Simulation summary

According to vdW-DF-cx, Au4Ag2Bi3 (C2/m) has a mean atomic volume of 22 Å3/atom.